DFT results

r2SCAN meta-GGA run on CuIn₂O₆Sn in P-6m2, #187 finished: DOS within ~0.2 eV of EF = 0.113 states/eV per atom, max. atomic spin moment ms = 0.752 μB
GGA-PBE run on Al₄Co₃Ni in R3, #146, ε_[11-20] = -1.5%, uniaxial finished: average volume per atom = 12.1 A^3/atom
HSE06@PBE run on ordered Sn₀.₂₅Si₀.₇₅O₂ in C2/m, #12, (100) biaxial strain, ε = -0.5% finished: computed VBM–CBM gap = 5.58 eV
SevenNet-0 (machine-learned potential) run on PbSe in P6₃/mmc, #194 (remark: without LO-TO splitting) finished: top zone-centre optical mode = 98 cm⁻¹